## Li2BeH4 [I-4]
r2SCAN, for one domain at 0 K results
absolute c-axis piezoelectric strain coefficient d_33: 0.0 pC/N

## KOCN [Ima2]
r2SCAN+rVV10, for one domain at 0 K results
absolute c-axis piezoelectric strain coefficient d_33: 3.2 pC/N

## trigonal SmSiBO5 [No. 144]
r2SCAN, for one domain at 0 K results
absolute c-axis piezoelectric strain coefficient d_33: 1.2 pC/N

## orthorhombic K2TeS2 [No. 36]
r2SCAN+rVV10, for one domain at 0 K results
absolute c-axis piezoelectric strain coefficient d_33: 14.9 pC/N

## orthorhombic Mg2NF [No. 51]
a symmetry test for piezoelectricity results
absolute c-axis piezoelectric strain coefficient d_33: 0.0 pC/N
highest electromechanical coupling k² of a plate in the thickness-longitudinal mode: 0.0 %
maximum longitudinal piezoelectric strain coefficient: 0.0 pC/N
maximum longitudinal piezoelectric stress coefficient e: 0.00 C m⁻²
largest longitudinal piezoelectric voltage constant (g_33,max): 0 mV m/N
hydrostatic piezoelectric charge coefficient: 0.0 pC/N

## rhombohedral radium carbonate [No. 160]
r2SCAN, for one domain at 0 K results
absolute c-axis piezoelectric strain coefficient d_33: 25.0 pC/N

## tetragonal barium gallate [No. 82]
PBEsol, for one domain at 0 K results
absolute c-axis piezoelectric strain coefficient d_33: 0.0 pC/N

## rhombohedral MgCa2TeO6 [No. 148]
a symmetry test for piezoelectricity results
absolute c-axis piezoelectric strain coefficient d_33: 0.0 pC/N
maximum electromechanical coupling coefficient k_t²: 0.0 %
maximum longitudinal piezoelectric strain coefficient: 0.0 pC/N
maximum longitudinal piezoelectric stress coefficient: 0.00 C m⁻²
max. clamped-film piezoelectric constant e31,f: 0.00 C m⁻²
maximum longitudinal piezoelectric voltage coefficient: 0 mV m/N